We ran r2SCAN+rVV10 on BiBr2Cl [C2/m, no. 12] and found that its electron effective mass is 0.83 electron masses. We ran DFT-r2SCAN on Ga2MgMnPt4 [C2/m, no. 12] and found that its mean Bader basin volume (Mg) is 4.9 Å³, its mean Bader basin volume (Mn) is 9.8 Å³, its mean Bader basin volume (Pt) is 20.4 Å³ and its mean Bader basin volume (Ga) is 11.4 Å³.